Computed values

DFT (PBE) predicts that AgZr₂ [I4/mmm] (at 1.5 GPa) has a calculated energy gap of 0.00 eV. DFT (PBE) predicts that VTi₃Si₄ [Pmmm] has a volume per atom of 14.2 A^3/atom. PET-OMat-S (machine-learned potential) gives ordered Hf₀.₁₂₅Ti₀.₈₇₅Si [Pm] a Voigt–Reuss–Hill shear modulus of 91.88 GPa, a modulus of elasticity (Hill average) of 227.7 GPa, a Hill-averaged Poisson ratio of 0.239, a longitudinal acoustic velocity (polycrystalline average) of 7.303 km s⁻¹, a transverse acoustic velocity v_T in polycrystalline form of 4.277 km s⁻¹ and an elastic Debye temperature θ_D of 569.3 K. PET-OMat-S (machine-learned potential) predicts that WHf₂GeO₈ [P2] has a lowest optical-branch frequency at the BZ center (negative for an imaginary mode) of 63.43 1/cm.